DFT results

LDA run on YScInN3 (P3m1), -2% uniaxial strain along [0001] finished: electron effective mass = 0.48 m0
revPBE run on YSeH (P-6m2), +1.5% biaxial strain in the (0001) plane, other dimensions held finished: electron effective mass = 0.28 m0
GGA-PBEsol run on lanthanum niobate (P-4m2) (remark: doubtful) finished: electron effective mass = 0.65 m0
GGA-PBEsol run on NaBiS2 (I41/amd) finished: electron effective mass = 0.14 m0